First-principles data

With LAK on r2SCAN geometries, we obtain for an H on metal at an O vacancy holding two H (charge 0) in amorphous In-Ga oxide (In:Ga = 1:5) (remark: such values missed their lab check, which had only other elements; a learned potential made the glass; some sites include a lasting rearrangement of the glass) an avg. absolute ²H QCC (C_Q, 16 sites) of 0.072 MHz, a min. absolute ²H QCC (C_Q, 16 sites) of 0.040 MHz, a maximum magnitude of the ²H quadrupolar coupling constant C_Q over 16 sites of 0.105 MHz, a 1σ spread in the magnitude of C_Q(²H) across 16 sites of 0.020 MHz, an average of abs(C_Q) for hydrogen-2 over the 5 sites where it is bound to 1 Ga of 0.077 MHz and an average of abs(C_Q) for hydrogen-2 over the 7 sites where it is bound to 2 Ga of 0.073 MHz. Calculations on a hydroxyl's H at an O vacancy holding two H (charge +2) in amorphous indium gallium oxide with an atomic In:Ga ratio of 2:1 with HSE06 on r2SCAN geometries (remark: such values missed their lab check, which had only other elements; a learned potential made the glass; some sites include a lasting rearrangement of the glass) yield an avg. absolute ²H QCC (C_Q, 8 sites) of 0.214 MHz, a min. absolute ²H QCC (C_Q, 8 sites) of 0.142 MHz, a maximum magnitude of the ²H quadrupolar coupling constant C_Q over 8 sites of 0.304 MHz and a 1σ spread in the magnitude of C_Q(²H) across 8 sites of 0.063 MHz. Calculations on an H on metal at an O vacancy holding one H (charge -1; with two electrons trapped on metals) in amorphous indium zinc oxide with an atomic In:Zn ratio of 2:1 with LAK on r2SCAN geometries (remark: such values missed their lab check, which had only other elements; a learned potential made the glass; most sites may ionize in a larger cell; some sites aren't minima in HSE06; some sites include a lasting rearrangement of the glass; most sites are probably less stable than at charge +1) yield an avg. absolute ²H QCC (C_Q, 22 sites) of 0.050 MHz, a min. absolute ²H QCC (C_Q, 22 sites) of 0.027 MHz, a maximum magnitude of the ²H quadrupolar coupling constant C_Q over 22 sites of 0.080 MHz, a 1σ spread in the magnitude of C_Q(²H) across 22 sites of 0.014 MHz, an average of abs(C_Q) for hydrogen-2 over the 11 sites where it is bound to 2 In of 0.053 MHz and a ⟨abs(C_Q)⟩ of ²H over 5 sites bonded to 1 In and 1 Zn of 0.045 MHz. Calculations on an H on metal at interstitial H (charge -1) in reduced-density amorphous InGaZnO4 (ρ = 5.53 g cm⁻³) with HSE06 on r2SCAN geometries (remark: such values missed their lab check, which had only other elements; a learned potential made the glass; some sites include a lasting rearrangement of the glass; most sites probably have a lower form) yield an avg. absolute ²H QCC (C_Q, 32 sites) of 0.059 MHz, a min. absolute ²H QCC (C_Q, 32 sites) of 0.029 MHz, a maximum magnitude of the ²H quadrupolar coupling constant C_Q over 32 sites of 0.087 MHz, a 1σ spread in the magnitude of C_Q(²H) across 32 sites of 0.017 MHz and an average of abs(C_Q) for hydrogen-2 over the 4 sites where it is bound to 1 Ga of 0.082 MHz.